Computed values

| Compound | Case | Method | Remark | Isotropic ²⁹Si hyperfine coupling a [MHz] | Axial ²⁹Si hyperfine coupling b (A∥ = a + 2b) [MHz] |
|---|---|---|---|---|---|
| 4H-silicon carbide | Nb dopant on a Si site, 4H polytype, charge 0, spin 1/2, on the quasi-cubic site of Si, about C1 symmetry, nucleus: Si with 4 C at 1.85 to 1.89 Å, 3.16 Å from the atom with the most spin | HSE06 | not fully relaxed; the isotropic part lacks core polarization | -47.9 | -2.36 |
| Si (silicon) | Au at a substitutional site adjacent to Ge at a substitutional site, charge 0, spin 3/2, about C3v symmetry, nucleus: Si with 3 Si at 2.34 Å and 1 Au at 2.42 Å, 2.42 Å from the atom with the most spin, mean of 3 alike | r2SCAN on HSE06 geometries | the ground state is unsure; the isotropic part lacks core polarization | -35.4 | -10.7 |